First-principles data

Ge<sub>2</sub>SiC in P3m1, (11-20) slab, film 5.4 angstroms in thickness
functional: RPBE
mean density of states in a window of roughly ±0.2 eV centred on E<sub>F</sub>: 0.587 states/eV per atom

BeFeCoSi in F-43m, (110) slab, film 9.4 angstroms in thickness
functional: DFT (PBEsol)
remark: doubtful
mean density of states in a window of roughly ±0.2 eV centred on E<sub>F</sub>: 0.776 states/eV per atom

BP, (110)-oriented film, around 11 angstroms thick, outermost phosphorus swapped out for antimony
functional: DFT (PBE)
mean density of states in a window of roughly ±0.2 eV centred on E<sub>F</sub>: 0.163 states/eV per atom

TaSTe in R3m, freestanding sheet, 3-layer slab
functional: PBE+D3(BJ)
mean density of states in a window of roughly ±0.2 eV centred on E<sub>F</sub>: 0.738 states/eV per atom

W2MoSi6 in I4/mmm, (110) surface, 6.8 Å film
functional: optB88-vdW
mean density of states in a window of roughly ±0.2 eV centred on E<sub>F</sub>: 0.652 states/eV per atom

WAs in I4<sub>1</sub>md, (110) slab, film 5.9 angstroms in thickness
functional: DFT (PBEsol)
mean density of states in a window of roughly ±0.2 eV centred on E<sub>F</sub>: 0.619 states/eV per atom

rock salt ScBi, (001) slab, film 18.0 angstroms in thickness
functional: DFT (PBEsol)
mean density of states in a window of roughly ±0.2 eV centred on E<sub>F</sub>: 0.199 states/eV per atom

CaBi<sub>2</sub> in Cmcm
functional: optB88-vdW
mean density of states in a window of roughly ±0.2 eV centred on E<sub>F</sub>: 0.380 states/eV per atom

NiCu in P-6m2, (11-20) surface, 4.9 Å film
functional: DFT (r2SCAN)
mean density of states in a window of roughly ±0.2 eV centred on E<sub>F</sub>: 0.771 states/eV per atom
spin polarization near the Fermi level: -55.60 %
largest local magnetic moment (spin contribution): 0.764 Bohr magnetons

TiTaSi<sub>4</sub> in P2<sub>1</sub>/m, (010) slab, film 3.6 angstroms in thickness
functional: DFT (PBE)
mean density of states in a window of roughly ±0.2 eV centred on E<sub>F</sub>: 0.557 states/eV per atom

CuSnO<sub>2</sub> in P4mm, freestanding sheet, 2-layer slab
functional: vdW-DF
remark: doubtful
mean density of states in a window of roughly ±0.2 eV centred on E<sub>F</sub>: 0.323 states/eV per atom

CoRhAl2 in P4/mmm
functional: optB88-vdW
mean density of states in a window of roughly ±0.2 eV centred on E<sub>F</sub>: 0.376 states/eV per atom
⟨v<sub>F</sub>⟩: 3.516 10⁵ m/s
spin polarization near the Fermi level: 18.41 %
largest local magnetic moment (spin contribution): 0.203 Bohr magnetons

maslovite (PtBiTe), (001) slab, film 10.2 angstroms in thickness
functional: DFT (PBEsol)
mean density of states in a window of roughly ±0.2 eV centred on E<sub>F</sub>: 0.482 states/eV per atom

Fe<sub>2</sub>Co in Fmmm, (010) slab, film 9.9 angstroms in thickness
functional: AM05
mean density of states in a window of roughly ±0.2 eV centred on E<sub>F</sub>: 0.871 states/eV per atom
spin polarization near the Fermi level: -46.44 %
largest local magnetic moment (spin contribution): 2.711 Bohr magnetons

MnFeNi<sub>2</sub> in Pmmm, (110) slab, film 8.3 angstroms in thickness
functional: WC
mean density of states in a window of roughly ±0.2 eV centred on E<sub>F</sub>: 0.722 states/eV per atom
spin polarization near the Fermi level: -48.06 %
largest local magnetic moment (spin contribution): 3.591 Bohr magnetons

ZrPtSi2 in Pmn21
functional: DFT (PBE)
mean density of states in a window of roughly ±0.2 eV centred on E<sub>F</sub>: 0.285 states/eV per atom